First-principles data

| Crystal | System | Theory | Remark | Result |
|---|---|---|---|---|
| 2H-MoSe2 (P63/mmc) with Sb on 6.25% of the Se sites (2.0×10²¹ cm⁻³) | bulk layered crystal, periodic array of neutral dopants, at the undoped r2SCAN+rVV10 lattice, no spin-orbit coupling | HSE06 on r2SCAN+rVV10 geometries | not checked against measurements | free-hole-to-acceptor ratio p/NA 1; computed host Eg without dopants 1.388 eV |
| silicon-doped BAs (F-43m) with a dopant concentration of 5.7×10²⁰ atoms/cm³ (1.56% of the arsenic replaced) | periodic array of neutral dopants, at the undoped r2SCAN lattice, no spin-orbit coupling | HSE06 on r2SCAN geometries | not checked against measurements | free-hole-to-acceptor ratio p/NA 1; computed host Eg without dopants 1.821 eV |
| ZnTe (F-43m) with P on 1.56% of the Te sites (2.8×10²⁰ cm⁻³) | periodic array of neutral dopants, at the undoped r2SCAN+rVV10 lattice, no spin-orbit coupling | LAK on r2SCAN geometries | not checked against measurements | free-hole-to-acceptor ratio p/NA 1 |